Compound & Symmetry & Case & Functional & Remark & Result \\
\hline
C14H16Ag2N6O8 & P-1 & at 4 GPa & evGW@r2SCAN & - & calculated lowest direct bandgap 5.554 eV \\
Ca2HfTiO6 & I4/m & at 1.5 GPa & DFT-PBEsol & doubtful & m$_{e}$* 1.04 m_e \\
tetragonal InNi$_{5}$P & P4/mmm & - & DFT-r2SCAN & - & lattice parameter along the a axis 3.652 Å; unit-cell edge length c 6.368 Å; mass density 8.588 g/cc; nearest-neighbor distance averaged over all atoms 2.327 Å \\
tetragonal Nb$_{7}$Sn & I4/mmm & -1.2% (110) biaxial strain & DFT-r2SCAN & - & out-of-plane strain normal to (110) 1.431 % \\
hexagonal Mo$_{2}$Ti & P6$_{3}$/mmc & at the lattice parameters of TiCr$_{2}$ & r2SCAN+rVV10 & - & N(E) within ~0.4 eV of E$_{F}$ 0.658 states/eV per atom \\
MgZnW2O8 & P2 & - & CHGNet 0.3.0 (machine-learned potential) & without LO-TO splitting & maximum zone-center phonon frequency (no LO-TO splitting) 803 1/cm \\
orthorhombic Bi$_{2}$S$_{7}$Sr$_{2}$ & Imma & - & DFT-PBEsol & - & formation enthalpy -0.77 eV per atom \\
W9Cu & Cmmm & - & PET-OMat-S (machine-learned potential) & - & volume per atom 15.8 Å3/atom \\
monoclinic Cu$_{5}$Pt & P2/m & - & DFT-HSE06 & - & incompressibility 150 GPa \\
orthorhombic CH$_{4}$N$_{2}$Te & Pnma & - & r2SCAN+D3(BJ) & - & m$_{e}$* 1.10 m_e \\
trigonal Cs$_{6}$OS$_{2}$ & P-3m1 & at p = 0.5 GPa & DFT-PBEsol & - & volume per atom 34.2 Å3/atom \\
Hf3TiO8 & I-42m & - & MS-PBEl & - & volume per atom 10.9 Å3/atom \\